DFT results

Crystal  Symmetry  Method  Remark  Result
rhombohedral Ba24Nb15O60(SeO4)  R3m, rhombohedral  DFT-r2SCAN  the magnetic order is undecided  largest local moment 0.22 μ_B; saturation magnetization 0.01 T
monoclinic Mg4Mo2O9  C2/c, monoclinic  DFT-HSE06  the magnetic order is undecided  largest local moment 0.46 μ_B; saturation magnetization 0.15 T; energy gain of the FM state over the most stable alternative spin configuration 0.0 meV per magnetic atom
tetragonal Ca8Y  I4/mmm, tetragonal  r2SCAN+rVV10  -  largest local moment 0.58 μ_B; saturation magnetization 0.00 T; absolute DOS spin polarization at EF 0.00 %; energy gain of the FM state over the most stable alternative spin configuration -29 meV per magnetic atom
monoclinic AgCr3O8  C2/m, monoclinic  DFT-r2SCAN  -  largest local moment 2.25 μ_B; saturation magnetization 0.00 T; energy gain of the FM state over the most stable alternative spin configuration -9 meV per magnetic atom